Simulation summary

sodium bismuth indium telluride Na2BiInTe4 (No. 10) / DFT (PBEsol) / lowest ω_opt(Γ) (< 0 if imaginary): 31.80 cm^-1
HfSn2S4Se2 (No. 8), (001) biaxial strain, ε = +2.4% / PET-OMAD-S+D3(BJ) (machine-learned potential) / lowest ω_opt(Γ) (< 0 if imaginary): 49.26 cm^-1
Mo2IrZn intermetallic (No. 123) / DFT (PBEsol) / lowest ω_opt(Γ) (< 0 if imaginary): 93.36 cm^-1
phosphorus(III) chloride (PCl3) (No. 2) / HSE06+D3(BJ) / lowest ω_opt(Γ) (< 0 if imaginary): 28.28 cm^-1
BaFeSO6 (No. 149) / r2SCAN meta-GGA / lowest ω_opt(Γ) (< 0 if imaginary): 98.53 cm^-1
Cd3STe2 (No. 156) / r2SCAN meta-GGA / lowest ω_opt(Γ) (< 0 if imaginary): 25.71 cm^-1 / direction-averaged lattice contribution to the thermal conductivity at room temperature: 3.875 W/m·K / in-plane (⊥ c) lattice thermal conductivity at room temperature: 3.894 W/m·K / lattice contribution to the c-axis thermal conductivity at room temperature: 3.839 W/m·K / lattice thermal conductivity (κxx + κyy + κzz)/3 at room temperature with one isotope per element: 3.923 W/m·K
barium titanium manganese selenide Ba2TiMnSe6 (No. 164) / DFT (PBEsol) (remark: not the ground state) / lowest ω_opt(Γ) (< 0 if imaginary): -44.16 cm^-1
In5AlP4Sb2 (No. 156) / r2SCAN meta-GGA / lowest ω_opt(Γ) (< 0 if imaginary): 26.30 cm^-1
V2Ni intermetallic (No. 69), (010) plane strained biaxially by +2%, remaining dimensions unchanged / HSE06 hybrid DFT / lowest ω_opt(Γ) (< 0 if imaginary): 116.8 cm^-1
δ′-dititanium nitride (No. 141) / r2SCAN meta-GGA / lowest ω_opt(Γ) (< 0 if imaginary): 217.1 cm^-1
Ta4Cr3 intermetallic (No. 191), +3.6% axial strain in the [0001] direction / DFT (PBEsol) / lowest ω_opt(Γ) (< 0 if imaginary): 103.8 cm^-1
Ti4Fe (I4/m), at 12 GPa / EAM (force field) / lowest ω_opt(Γ) (< 0 if imaginary): 163.1 cm^-1
TaMoS3Te (No. 156), (0001) biaxial strain, ε = -2% / r²SCAN+D3(BJ) / lowest ω_opt(Γ) (< 0 if imaginary): 27.14 cm^-1
HfIrGe2 (P4/nmm) / DFT (PBEsol) / lowest ω_opt(Γ) (< 0 if imaginary): 80.73 cm^-1
CdSc3N (Pm-3m) / AM05 / lowest ω_opt(Γ) (< 0 if imaginary): 140.8 cm^-1
FeCuZn6 intermetallic (No. 123) / DFT (PBEsol) (remark: not the ground state) / lowest ω_opt(Γ) (< 0 if imaginary): 104.2 cm^-1
lanthanum oxytelluride (La2O2Te) (No. 139), +2.25% axial strain in the [110] direction / r2SCAN meta-GGA / lowest ω_opt(Γ) (< 0 if imaginary): 63.73 cm^-1 / direction-averaged lattice contribution to the thermal conductivity at room temperature: 7.091 W/m·K / in-plane (⊥ c) lattice thermal conductivity at room temperature: 8.820 W/m·K / lattice contribution to the c-axis thermal conductivity at room temperature: 3.634 W/m·K / lattice thermal conductivity (κxx + κyy + κzz)/3 at room temperature with one isotope per element: 7.256 W/m·K
Mg3Hf2 intermetallic (No. 166) / HSE06 hybrid DFT / lowest ω_opt(Γ) (< 0 if imaginary): 61.61 cm^-1
GeS2 (P21/c) / HSE06+D3(BJ) / lowest ω_opt(Γ) (< 0 if imaginary): 64.92 cm^-1
cesium potassium silver antimonide Cs3K2AgSb2 (No. 166) / DFT (PBEsol) / lowest ω_opt(Γ) (< 0 if imaginary): 34.50 cm^-1 / ⟨ε∞⟩: 7.243 / polarization-averaged long-wavelength refractive index: 2.691
InAl5AsSb5 (P3m1), +3% biaxial strain in the (11-20) plane / DFT (PBEsol) / lowest ω_opt(Γ) (< 0 if imaginary): 30.18 cm^-1
cesium potassium sodium antimonide CsKNaSb (No. 164), -1.5% axial strain in the [11-20] direction / DFT (PBEsol) / lowest ω_opt(Γ) (< 0 if imaginary): 35.76 cm^-1
Na2CaGeCl6 (No. 146), (0001) biaxial strain, ε = -2.25% / DFT (PBEsol) / lowest ω_opt(Γ) (< 0 if imaginary): 74.61 cm^-1 / ⟨ε∞⟩: 3.357 / polarization-averaged long-wavelength refractive index: 1.832 / signed birefringence (nε − nω): 0.025
MnGa2Se4 (I-4), -3.6% biaxial strain in the (001) plane, other dimensions held / HSE06 hybrid DFT / lowest ω_opt(Γ) (< 0 if imaginary): 74.31 cm^-1